DFT results

In-Ga-O in the amorphous phase (In:Ga at. ratio 1:2), In atom (neighbours O at 2.03, 2.14, 2.16, 2.16, 2.20 and 2.34 Å; nearest metal Ga at 2.99 Å; 3.33 Å from the defect) at interstitial H (charge +1; as a hydroxyl; nearest metals Ga at 2.6 Å, Ga at 2.6 Å, Ga at 2.7 Å, Ga at 3.1 Å and In at 3.3 Å) by LAK on r2SCAN geometries (remark: such values missed their lab check, which had only other elements; a learned potential made the glass; includes a lasting rearrangement of the glass) => C_Q (e²qQ/h) of ¹¹⁵In 208 MHz, ηQ 0.79
lone Pt adatom on biaxially stretched graphene (1.5% tensile strain) by transition-state theory on PBEsol with r2SCAN+rVV10's prefactor (remark: the same calculation in r2SCAN+rVV10 missed its lab check on barriers) => single-path hopping rate in the most favorable direction at 25 °C 5e+09 s⁻¹, single-path hopping rate in the most favorable direction at 100 °C 1.7e+10 s⁻¹, single-path hopping rate in the most favorable direction at 250 °C 6.6e+10 s⁻¹